Relaxed structures from a DFT study of interstitial Be at the In core of the 30° Shockley partial in InP (F-43m)

They can include metastable forms and reference structures, such as a clean host or a free molecule. Learned potentials proposed many of the starting structures, and made any amorphous part.

The defect in the dipole's cell (BeIn288P288, charge +2), relaxed in r2SCAN:
577
Lattice="22.3452 -20.4671 0.9988 21.172 20.4671 -0.9253 0 0 16.707" pbc="T T T"
P 13.003 9.796 -0.414
In 29.916 10.628 -0.354
In 27.545 7.23 -0.263
P 27.515 9.78 -0.263
In 15.43 10.64 -0.288
P 15.459 13.208 -0.264
P 17.891 6.397 -0.237
P 25.144 6.376 -0.204
In 20.309 7.233 -0.201
P 20.281 9.789 -0.217
In 22.694 10.634 -0.21
P 22.695 13.191 -0.171
In 17.889 14.041 -0.18
In 25.102 14.04 -0.204
P 17.959 16.603 -0.081
P 25.126 16.595 -0.121
In 20.385 17.473 -0.063
In 15.86 0.446 0.029
P 13.522 -0.477 0.135
In 27.982 -3.003 0.229
In 33.55 0.679 0.216
In 13.549 -3.032 0.287
P 32.971 -3.737 0.352
In 11.178 -6.566 0.478
In 32.945 -6.335 0.471
P 11.227 -4.051 0.489
P 8.742 -7.296 0.612
In 6.345 -3.006 0.734
In 35.419 -2.969 0.842
P 6.384 -0.442 0.865
In 4.048 0.47 0.985
P 42.929 -0.432 1.095
In 40.539 0.439 1.166
P 4.402 3.004 1.24
In 6.856 3.835 1.299
P 35.671 -0.416 1.357
P 6.918 6.392 1.414
In 35.94 3.886 1.499
P 35.967 6.427 1.548
P 9.971 -0.636 1.627
In 9.357 7.206 1.609
P 11.889 2.925 1.71
P 33.539 3.024 1.67
In 31.139 7.294 1.713
P 31.136 9.832 1.73
In 11.791 10.672 1.656
In 14.299 3.83 1.835
P 14.24 6.389 1.754
P 28.762 6.387 1.82
In 16.663 7.237 1.84
P 16.648 9.798 1.813
In 26.31 10.631 1.833
P 31.42 -0.394 1.932
P 19.185 2.981 1.945
P 26.426 2.971 1.949
In 28.813 3.833 1.868
P 21.524 6.381 1.894
In 23.933 7.228 1.884
P 23.903 9.783 1.874
In 19.07 10.636 1.871
P 19.088 13.196 1.912
P 26.305 13.185 1.869
In 21.504 14.049 1.927
In 21.596 3.826 1.962
P 21.561 16.608 2.022
In 23.974 17.473 1.994
P 24.175 -0.443 2.109
In 12.241 0.413 2.136
In 19.359 0.432 2.127
In 26.561 0.422 2.083
In 21.93 -16.613 2.242
P 16.956 -0.421 2.178
P 19.51 -17.473 2.289
P 22.001 -14.056 2.329
In 24.421 -13.206 2.334
In 21.993 -6.391 2.333
P 21.927 -3.835 2.256
P 29.25 -3.818 2.347
In 17.105 -2.974 2.292
In 24.338 -2.995 2.265
In 17.204 -13.19 2.39
P 17.199 -10.64 2.419
P 24.446 -10.645 2.365
In 19.61 -9.79 2.369
In 26.868 -9.802 2.41
P 19.582 -7.236 2.351
P 26.864 -7.237 2.377
In 14.755 -6.398 2.442
P 14.712 -3.843 2.402
In 31.669 -2.944 2.384
In 29.287 -6.39 2.451
In 9.961 -3.102 2.471
P 31.724 -10.683 2.554
In 12.379 -9.813 2.563
P 12.36 -7.266 2.604
P 34.16 -7.212 2.59
In 7.536 -6.443 2.709
In 36.596 -6.405 2.821
P 7.559 -3.89 2.769
In 7.817 0.432 2.796
P 36.653 -3.834 2.924
In 39.104 -3.013 3.015
P 2.96 -0.434 3.094
In 33.576 0.655 3.057
In 0.573 0.441 3.154
P 39.356 -0.457 3.252
P 8.131 2.931 3.371
In 37.014 0.449 3.459
P 37.094 3.009 3.582
In 10.589 3.727 3.738
P 10.581 6.313 3.72
In 34.789 7.27 3.66
In 32.356 3.952 3.825
P 32.367 6.475 3.782
In 12.997 7.216 3.825
P 13.003 9.793 3.763
In 29.927 10.655 3.832
P 17.883 6.382 3.939
In 27.552 7.239 3.913
P 27.526 9.792 3.911
In 15.427 10.643 3.894
P 15.45 13.211 3.926
P 15.523 2.975 3.96
P 30.022 2.972 3.958
In 17.948 3.824 4.015
In 25.218 3.829 4.034
P 25.152 6.382 3.971
In 20.302 7.229 3.975
P 20.283 9.787 3.959
In 22.696 10.639 3.964
P 22.712 13.198 4.004
In 17.88 14.042 4.003
In 25.122 14.057 3.97
In 30.155 0.416 4.095
P 22.821 2.974 4.057
P 17.941 16.603 4.109
P 25.187 16.618 4.053
In 20.366 17.465 4.122
P 27.781 -0.455 4.183
P 20.597 -0.43 4.206
In 15.661 0.43 4.226
In 22.992 0.424 4.198
P 23.122 -17.469 4.328
In 25.548 -16.609 4.333
In 20.723 -2.983 4.341
In 18.338 -16.604 4.399
P 25.625 -14.052 4.427
In 20.805 -13.196 4.425
In 23.231 -9.794 4.45
P 23.211 -7.236 4.428
In 18.381 -6.388 4.443
P 18.322 -3.835 4.374
P 25.569 -3.841 4.37
In 27.986 -3.004 4.412
P 13.221 -0.432 4.361
P 18.391 -14.05 4.47
In 28.052 -13.207 4.494
P 20.815 -10.64 4.456
P 28.089 -10.643 4.51
In 16.006 -9.793 4.52
P 15.977 -7.244 4.512
In 25.629 -6.4 4.454
P 32.986 -3.719 4.54
In 13.476 -2.982 4.468
P 13.605 -10.659 4.615
In 30.517 -9.797 4.622
P 30.532 -7.218 4.56
In 11.115 -6.356 4.665
In 32.951 -6.32 4.652
P 11.058 -3.766 4.681
P 8.735 -7.262 4.792
In 6.433 -2.999 4.899
In 35.45 -2.995 5.033
P 6.727 -0.438 4.99
In 4.282 0.431 5.131
P 42.877 -0.441 5.292
In 40.499 0.438 5.385
P 4.439 2.986 5.405
In 6.88 3.819 5.456
P 35.869 -0.484 5.573
P 6.93 6.383 5.577
In 35.987 3.929 5.711
P 35.985 6.465 5.747
In 33.632 0.657 5.819
In 9.361 7.209 5.778
In 11.792 10.676 5.83
P 11.838 2.89 5.917
P 33.575 3.173 5.929
P 14.227 6.365 5.935
In 31.152 7.267 5.901
P 31.138 9.812 5.904
In 14.271 3.799 6.023
In 28.813 3.839 6.048
P 28.762 6.39 5.995
In 16.654 7.222 6.016
P 16.646 9.786 5.988
P 23.899 9.783 6.048
In 19.069 10.63 6.046
In 26.305 10.629 6.004
P 26.298 13.181 6.049
P 19.185 2.981 6.115
P 26.429 2.971 6.127
In 21.593 3.829 6.129
P 21.521 6.382 6.066
In 23.929 7.23 6.055
P 19.092 13.191 6.085
In 21.509 14.046 6.099
P 31.399 -0.417 6.248
P 21.571 16.606 6.189
In 23.982 17.481 6.152
P 16.967 -0.433 6.272
P 24.206 -0.433 6.302
In 19.358 0.431 6.258
In 26.609 0.423 6.286
In 21.93 -16.607 6.426
P 21.937 -3.828 6.443
In 17.101 -2.984 6.447
In 24.349 -2.986 6.448
P 19.515 -17.474 6.476
P 22 -14.051 6.508
In 24.417 -13.194 6.514
P 24.445 -10.637 6.542
P 19.588 -7.225 6.537
In 22.001 -6.383 6.515
P 14.71 -3.854 6.527
P 29.25 -3.821 6.526
In 17.221 -13.17 6.575
P 17.209 -10.622 6.607
In 19.619 -9.779 6.551
In 26.868 -9.797 6.59
P 26.863 -7.235 6.555
In 14.759 -6.408 6.598
In 29.284 -6.388 6.629
In 31.674 -2.961 6.586
In 12.102 0.406 6.557
P 31.726 -10.68 6.728
In 12.376 -9.822 6.695
P 12.36 -7.276 6.691
P 34.159 -7.21 6.769
In 7.527 -6.448 6.898
In 9.927 -3.099 6.91
In 36.591 -6.396 7.017
P 7.527 -3.902 6.99
P 36.64 -3.829 7.143
In 39.09 -3.002 7.208
P 2.994 -0.423 7.188
In 7.677 0.448 7.223
In 0.6 0.441 7.283
P 39.327 -0.449 7.484
P 8.087 2.968 7.573
P 9.93 -0.626 7.735
In 36.965 0.457 7.692
P 37.126 3.011 7.774
In 34.766 7.307 7.844
In 10.558 3.747 7.934
P 10.572 6.327 7.898
P 13.004 9.794 7.937
P 32.365 6.459 7.987
In 12.994 7.218 8.001
In 29.91 10.64 7.997
P 15.553 2.98 8.133
P 30.012 3.007 8.144
In 32.372 3.921 8.055
P 17.891 6.395 8.116
P 25.138 6.381 8.143
In 27.536 7.238 8.082
P 20.283 9.787 8.137
P 27.511 9.787 8.084
In 15.431 10.635 8.07
In 22.695 10.633 8.142
P 15.465 13.201 8.098
In 25.105 14.039 8.148
P 22.801 2.972 8.228
In 17.964 3.842 8.187
In 25.198 3.83 8.2
In 20.309 7.232 8.151
P 22.699 13.188 8.183
In 17.892 14.044 8.177
P 25.13 16.593 8.233
P 17.961 16.604 8.28
In 20.389 17.469 8.295
P 20.539 -0.427 8.378
P 27.853 -0.422 8.385
In 15.858 0.447 8.38
In 22.94 0.42 8.354
In 30.248 0.47 8.363
P 23.137 -17.47 8.499
In 25.562 -16.61 8.495
P 25.591 -3.827 8.549
In 20.704 -2.978 8.515
P 13.521 -0.477 8.486
In 18.355 -16.6 8.587
P 25.631 -14.052 8.594
In 20.81 -13.191 8.607
P 20.823 -10.636 8.635
In 23.238 -9.787 8.631
P 23.223 -7.23 8.607
In 18.367 -6.381 8.621
In 25.641 -6.386 8.634
P 18.297 -3.826 8.551
In 13.549 -3.031 8.64
In 28.007 -2.975 8.595
P 18.4 -14.047 8.651
In 28.06 -13.219 8.662
P 28.09 -10.651 8.685
In 15.99 -9.782 8.7
P 15.958 -7.229 8.694
P 30.526 -7.224 8.737
P 32.967 -3.75 8.722
P 13.577 -10.613 8.796
In 30.514 -9.803 8.799
In 11.178 -6.564 8.831
In 32.943 -6.334 8.833
P 11.227 -4.05 8.841
P 8.74 -7.287 8.963
In 6.347 -3.005 9.086
In 35.374 -2.872 9.188
P 6.39 -0.442 9.221
In 4.058 0.472 9.344
P 42.949 -0.438 9.464
P 35.39 -0.299 9.589
In 40.563 0.431 9.55
P 4.405 3.006 9.595
In 6.859 3.835 9.653
P 6.92 6.392 9.768
In 35.9 3.878 9.855
P 35.956 6.423 9.903
P 9.973 -0.636 9.979
Be 33.539 0.729 9.995
P 33.57 2.863 10.036
In 9.358 7.206 9.963
In 11.795 10.668 10.008
P 11.89 2.925 10.063
P 14.241 6.388 10.108
In 31.133 7.314 10.057
P 31.13 9.849 10.08
In 14.3 3.83 10.189
In 28.775 3.868 10.208
P 21.522 6.381 10.247
P 28.749 6.416 10.167
In 16.665 7.234 10.196
In 23.93 7.23 10.235
P 16.651 9.794 10.168
P 23.903 9.784 10.227
In 19.073 10.633 10.225
In 26.309 10.633 10.184
P 26.305 13.187 10.222
P 19.18 2.981 10.297
P 26.4 2.977 10.292
In 21.59 3.827 10.311
P 19.094 13.192 10.264
In 21.509 14.045 10.282
In 23.979 17.47 10.348
P 24.155 -0.443 10.447
P 31.68 -0.28 10.398
In 26.536 0.425 10.405
P 21.567 16.603 10.377
P 16.95 -0.421 10.529
In 12.243 0.413 10.49
In 19.351 0.432 10.476
In 21.949 -16.607 10.603
P 21.927 -3.835 10.608
In 17.104 -2.974 10.645
In 24.338 -2.992 10.614
P 19.539 -17.477 10.655
P 22.011 -14.05 10.685
In 17.194 -13.196 10.745
In 24.429 -13.197 10.69
P 24.455 -10.636 10.719
In 19.607 -9.791 10.723
P 19.582 -7.236 10.704
P 26.881 -7.218 10.731
In 21.994 -6.39 10.685
P 29.295 -3.776 10.703
In 31.712 -2.849 10.742
P 17.197 -10.643 10.773
In 26.876 -9.786 10.764
In 14.755 -6.396 10.795
In 29.305 -6.354 10.804
P 14.71 -3.841 10.755
In 9.963 -3.101 10.824
P 31.726 -10.683 10.906
In 12.376 -9.807 10.917
P 34.163 -7.22 10.942
P 12.359 -7.261 10.957
In 7.535 -6.438 11.062
P 7.56 -3.886 11.124
In 36.588 -6.376 11.159
P 36.634 -3.802 11.243
In 7.822 0.431 11.152
In 39.085 -2.989 11.357
P 2.971 -0.438 11.452
In 0.587 0.44 11.515
P 39.235 -0.426 11.568
In 36.836 0.464 11.62
P 8.133 2.932 11.726
P 37.097 3.004 11.912
In 32.34 3.917 12.019
In 34.766 7.267 12.004
In 10.591 3.727 12.092
P 10.583 6.313 12.074
P 32.353 6.453 12.104
P 13.005 9.792 12.117
In 12.999 7.215 12.179
In 15.426 10.65 12.242
In 29.923 10.665 12.183
In 30.114 0.466 12.291
P 15.524 2.975 12.315
P 29.983 3.014 12.282
P 17.885 6.381 12.296
P 25.145 6.387 12.324
In 20.304 7.227 12.331
In 27.542 7.251 12.263
P 20.285 9.785 12.315
P 27.522 9.802 12.267
In 22.699 10.637 12.32
P 15.448 13.222 12.261
In 17.879 14.046 12.347
In 25.125 14.055 12.326
P 22.809 2.974 12.409
In 17.95 3.823 12.371
In 25.204 3.834 12.38
P 22.715 13.196 12.361
P 17.938 16.608 12.44
P 25.189 16.616 12.41
P 27.753 -0.438 12.489
In 22.972 0.424 12.535
In 20.364 17.469 12.467
P 20.582 -0.434 12.554
In 15.662 0.43 12.581
P 23.131 -17.471 12.69
In 18.332 -16.607 12.742
In 25.554 -16.608 12.691
P 18.318 -3.837 12.726
P 25.573 -3.837 12.719
In 20.719 -2.986 12.692
In 27.987 -2.982 12.747
P 13.223 -0.431 12.715
P 18.388 -14.052 12.821
P 25.627 -14.051 12.782
In 20.801 -13.196 12.776
In 28.053 -13.207 12.847
P 20.814 -10.64 12.809
In 23.23 -9.793 12.802
P 23.212 -7.235 12.78
In 18.378 -6.391 12.796
In 25.631 -6.395 12.804
In 13.476 -2.981 12.822
P 28.089 -10.643 12.863
In 16 -9.797 12.872
P 15.975 -7.247 12.865
P 30.529 -7.221 12.912
P 32.983 -3.746 12.882
P 13.6 -10.661 12.967
In 30.515 -9.799 12.972
In 11.115 -6.353 13.02
In 32.948 -6.335 13
P 11.059 -3.764 13.036
P 8.734 -7.253 13.146
In 6.435 -2.999 13.255
In 35.422 -2.977 13.349
P 6.732 -0.439 13.346
In 4.287 0.43 13.488
P 42.842 -0.435 13.624
P 35.687 -0.427 13.742
In 40.45 0.437 13.675
P 4.442 2.984 13.763
In 6.883 3.819 13.812
P 6.93 6.383 13.931
In 35.944 3.905 14.012
P 33.51 3.179 14.133
P 35.969 6.446 14.086
In 9.362 7.208 14.131
In 33.458 0.66 14.158
In 31.148 7.27 14.213
P 31.137 9.815 14.248
In 11.793 10.672 14.184
P 11.84 2.891 14.272
P 14.228 6.366 14.29
P 28.756 6.402 14.344
P 16.644 9.791 14.337
P 31.225 -0.479 14.403
In 14.272 3.8 14.378
In 28.791 3.854 14.379
P 21.524 6.381 14.424
In 16.654 7.226 14.369
In 23.932 7.228 14.414
P 23.901 9.781 14.406
In 19.068 10.633 14.398
In 26.306 10.628 14.364
P 19.089 13.195 14.432
P 26.298 13.18 14.407
P 19.187 2.98 14.473
P 26.413 2.974 14.473
In 21.596 3.827 14.489
In 21.506 14.049 14.451
P 21.566 16.61 14.538
In 23.98 17.482 14.504
P 16.969 -0.433 14.629
P 24.172 -0.44 14.639
In 19.362 0.43 14.616
In 26.562 0.424 14.585
P 19.502 -17.48 14.821
In 21.92 -16.612 14.778
P 21.93 -3.834 14.793
In 17.102 -2.984 14.801
In 24.341 -2.992 14.793
P 21.993 -14.056 14.859
In 17.205 -13.18 14.921
In 24.411 -13.199 14.867
P 24.439 -10.643 14.895
In 19.612 -9.786 14.903
In 26.862 -9.805 14.942
P 19.583 -7.232 14.889
P 26.854 -7.244 14.907
In 21.996 -6.39 14.866
P 14.71 -3.854 14.881
P 29.227 -3.838 14.871
In 31.647 -2.985 14.897
In 12.104 0.406 14.912
P 17.202 -10.631 14.958
In 12.375 -9.822 15.046
P 12.36 -7.276 15.045
In 14.759 -6.408 14.951
In 29.275 -6.403 14.98
P 31.726 -10.681 15.079
P 34.161 -7.215 15.119
In 7.528 -6.45 15.256
P 7.528 -3.904 15.347
In 9.927 -3.099 15.266
In 36.592 -6.393 15.352
P 36.642 -3.819 15.453
In 39.097 -3.015 15.544
P 2.978 -0.421 15.535
In 0.578 0.44 15.619
In 7.678 0.448 15.578
P 39.308 -0.458 15.788
In 36.939 0.416 15.891
P 8.088 2.967 15.928
P 9.93 -0.626 16.09
P 37.072 2.977 16.092
In 34.777 7.303 16.186
In 10.559 3.747 16.288
In 32.337 3.972 16.281
P 10.572 6.327 16.252
P 32.359 6.494 16.316
In 12.993 7.22 16.355
In 30.094 0.442 16.521
P 15.554 2.98 16.489
P 30.004 2.996 16.466
In 17.966 3.843 16.543
P 22.81 2.969 16.589
In 25.209 3.823 16.562
P 27.746 -0.455 16.704
P 20.548 -0.427 16.737
In 22.953 0.418 16.717
In 25.556 -16.613 16.848
P 23.128 -17.473 16.85
In 18.315 -16.617 16.921
P 25.627 -14.056 16.946
P 18.298 -3.826 16.905
P 25.567 -3.844 16.899
In 20.705 -2.979 16.868
P 18.383 -14.062 16.997
In 20.797 -13.204 16.956
In 28.058 -13.222 17.014
P 28.088 -10.655 17.037
P 20.813 -10.647 16.987
In 23.228 -9.799 16.983
P 15.958 -7.23 17.047
P 23.211 -7.241 16.959
In 18.367 -6.382 16.974
In 25.628 -6.402 16.985
P 13.579 -10.617 17.147
In 15.991 -9.783 17.051
P 30.526 -7.228 17.088
In 30.515 -9.807 17.15
